B20 AlPt (P2_13) was studied in r²SCAN+D3(BJ), where its electronic density of states near the Fermi level (within about 0.4 eV) equals 0.182 states/eV per atom.
Ni5Mn (100) (Cmmm) (3.5 Å thick film) was studied in vdW-DF-cx, where its electronic density of states near the Fermi level (within about 0.2 eV) equals 1.533 states/eV per atom, its spin polarization around the Fermi energy equals -70.58 % and its largest local spin magnetic moment μ_spin equals 3.994 Bohr magnetons.
Within r2SCAN, Pt10PbGeP2 (I4/mmm) is found to have a density ρ of 17.11 g cm⁻³, a mean NN distance of 2.530 Å, a lattice constant a of 5.573 Å, a unit-cell parameter c of 14.33 Å, an average bond length from Pb to its 12 closest atoms of 2.890 Å and an average bond length from Ge to its 12 closest atoms of 2.869 Å.
Within PBEsol, FeTi3Sc3Sb2 (P-62m) is found to have a magnetic moment per atom of 0.24 Bohr magnetons per atom.
Cu2MoTi3 (110) (P4/mmm) (4.4 Å thick film) was studied in HSE06, where its electronic density of states near the Fermi level (within about 0.2 eV) equals 0.578 states/eV per atom.
Within HSEsol, the (110) surface of Pt2Ni3 (I4/mmm) (5.7 Å film) (remark: doubtful: it includes the strain energy of another functional's geometry) is found to have a surface formation energy of 2.07 J m-2.
Within HSE06, germanium substituting for aluminum in Al2Ga2La (I4/mmm) (with 5.56% germanium) is found to have an electronic density of states near the Fermi level (within about 0.4 eV) of 0.377 states/eV per atom.
InTl4Br5 (110) (I4/m) (14.6 Å thick film) was studied in r2SCAN, where its electron affinity χ equals 2.73 eV.
Ti10Ge7 (P-31m) was studied in HSE06, where its electronic density of states near the Fermi level (within about 0.4 eV) equals 0.494 states/eV per atom.
Gadolinium substituting for yttrium in TaYN2 (P6_3/mmc) (1 of 8 replaced) was studied in HSE06 (remark: doubtful: it includes the strain energy of another functional's geometry), where its energy of substitution equals 0.60 eV.
Within MACE-MPA-0 (machine-learned potential), AgTl2Rb3O2S (P-4m2) is found to have a V/N of 31.1 Å³ per atom.
Within r2SCAN, the (001) surface of Au2Ag3 (C2/m) (9.1 Å film) is found to have a work function Φ of 4.27 eV.